Simulation summary

DFT-LDA predicts that Rh2CdPb2Ge in Fmm2 (remark: doubtful: the cell and its end members may not have kept one structure) has an E$_{mix}$ (ref. Rh$_{2}$CdPb$_{3}$ and Rh$_{2}$CdGe$_{3}$, both Fmm2) of 56.85 meV atom⁻¹.